Calculated properties

| Compound | Symmetry | System | Functional | Remark | Result |
|---|---|---|---|---|---|
| initially bare NiAl(110), after adsorbing 17.3 Br per nm² | - | reaction HBr(g) → Br(surface) + 1/2 H2(g), 0.92 nm² cell | r2SCAN+rVV10 | this method missed its lab check; a rebuilt layer, which a real surface needn't reach | mean reaction energy (from zero up to this coverage) -0.90 eV |
| amorphous InGaZnO4 (cooled at 3 K/ps) | - | O atom (neighbours Ga at 1.85 Å (which has 3 O), In at 2.19 Å (5 O), In at 2.20 Å (6 O); 3.21 Å from the defect) at an O vacancy (charge +1; the missing O was bonded to 1 Ga and 3 Zn; nearest metals Ga at 1.9 Å, Zn at 2.1 Å, Zn at 2.8 Å, Zn at 3.1 Å and Ga at 3.3 Å) | LAK on r2SCAN geometries | not checked against measurements; a learned potential made the glass; it may ionize in a larger cell; this form is never the stable one in HSE06 | isotropic ¹⁷O hyperfine coupling -41.0 MHz; principal ¹⁷O hyperfine value (smallest in size) -30.1 MHz; principal ¹⁷O hyperfine value (middle in size) -30.4 MHz; principal ¹⁷O hyperfine value (largest in size) -62.4 MHz |
| m-hafnium dioxide | - | interstitial nitrogen diffusion, path: the lowest for long-range travel within one plane, charge +3 | r2SCAN | not checked against measurements | lowest principal value of the saddle's elastic dipole less the ground state's orientation average (positive if it expands the crystal) 1.8 eV; middle principal value of the saddle's elastic dipole less the ground state's orientation average (positive if it expands the crystal) 6.1 eV; highest principal value of the saddle's elastic dipole less the ground state's orientation average (positive if it expands the crystal) 15.1 eV |
| wurtzite Al0.833Mg0.083Hf0.083N, 180° domain wall, (10-10) wall plane | - | IDB* zigzag wall, one random alloy configuration, 216-site supercell | HSE06 on r2SCAN+rVV10 geometries | not checked against measurements; the path didn't fully converge | mean barrier for the wall to move one step, held flat 351 mJ/m² |
| the reaction Al(CH3O)I* → Al(CH3O)* + I* on Al-terminated Al3Ta(110) | - | - | harmonic transition-state theory on RPBE//rev-vdW-DF2 | the surface itself rearranges | log10 of the forward rate constant in s⁻¹ (200 °C) 3.2; log10 of the forward rate constant in s⁻¹ (300 °C) 4.8; log10 of the forward rate constant in s⁻¹ (400 °C) 5.9 |
| the reaction IrH(PF3)4* + H* → Ir(PF3)4* + H2* on Si-terminated IrSi(011) (axes b < a < c) | - | - | optB88-vdW//rev-vdW-DF2 | this method puts whole depositions too far uphill | reaction energy (each species adsorbed separately) 0.20 eV |
| amorphous SiO2 with 4.1 OH per nm² | - | Cl atom (bonded to Zr; one of 4 alike) of intact adsorbed ZrCl4, coverage 0.69 per nm² | r2SCAN+rVV10 | one small patch, and a learned potential made the glass; the surface is metastable, as it has a lower form | bond length Cl-Zr 2.44 Å; height above the adsorbate-free surface's top heavy atom 0.6 Å |
| zinc-blende AlP | F-43m | N on P's site, neutral, 1e20 defects/cm³ | PBEsol (partly with r2SCAN force constants) + T-matrix and Boltzmann transport | the same calculation in r2SCAN missed its lab check | reduction of the lattice thermal conductivity at 300 K 26 %; added thermal resistivity at 300 K 4.3 m K/kW |
| SiBr3I(a) → SiBr2I(a) + Br(a) on the Si-terminated (112) face of the tetragonal polymorph of MoSi2 | - | - | r2SCAN+rVV10//rev-vdW-DF2 | not checked against measurements; an adsorbate has partly split | reaction energy (each species adsorbed separately) -1.52 eV |
| antiparallel bilayer of boron phosphide on MoS2 in AbA Cb stacking | - | anion positions in capital letters, lowest plane first, strained to remove the lattice mismatch | optB86b-vdW | not checked against measurements; sensitive to the choice of valence shells | energy relative to AbA Ba stacking -28.34 meV per unit cell; interlayer spacing between the facing atomic planes 3.263 Å |
| gas-phase ion-pair formation e⁻ + PCl2(OtBu) → PCl(OtBu)⁺ + Cl⁻ + e⁻ | - | - | r2SCAN-D4//ωB97X-D3(BJ) | not checked against measurements | thermochemical threshold energy at 0 K 7.00 eV |
| HfZrO4 | Pc | La on Hf's site next to interstitial H, polar orthorhombic phase, Hf and Zr in alternate (001) planes, charge 0, C1 symmetry, local vibrational mode: the 2nd highest of 2, a bend or wag of H across its bond to O | r2SCAN | - | harmonic wavenumber 948 cm-1; harmonic wavenumber (¹⁸O in place of ¹⁶O at an O 0.97 Å from the defect's H) 946 cm-1 |
| regular network O atom close to the interface of amorphous Al2O3 on amorphous In3GaZn2O8 | - | 0.6 Å into the amorphous In3GaZn2O8 from interface 2, total charge +1, reaction: O-H → H on another O, sought towards the channel's middle | HSE06 | one path at one site in one model; not checked against measurements | forward barrier 0.26 eV; reverse barrier 0.70 eV; reaction energy (final less initial state) -0.43 eV |
| a C dangling bond (backed by three Si) near the interface of SiO2 on 4H-SiC(11-20) | - | 0.8 Å into the 4H-SiC from interface 1, total charge 0, reaction: C• + H2 → C-H + H | r2SCAN | one path at one site in one model; the same calculation in HSE06 missed its lab check | forward barrier 0.35 eV; reverse barrier 0.36 eV; reaction energy (final less initial state) -0.01 eV |
| gas-phase ion-pair formation e⁻ + AlMe3(OMe2) → AlMe2(OMe2)⁺ + CH3⁻ + e⁻ | - | - | ωB97M-V//ωB97X-D3(BJ) | not checked against measurements | thermochemical threshold energy at 0 K 8.27 eV |
| InP (indium(III) phosphide) | - | magnesium substituting for indium, charge -1, atom: P with 1 Mg at 2.51 Å and 3 In at 2.53 Å, 2.5 Å from the defect | r2SCAN | - | Bader charge of P (ground state) -1.05 e; change in the Bader charge of P (from the perfect crystal) -0.23 e |